According to r²SCAN, a (100) slab of CaO₃ in Aea2 has a specific surface energy of 0.64 J m⁻².

According to r²SCAN, a (102) slab of Pt₅SbSi in P4/mmm has a specific surface energy of 1.10 J m⁻².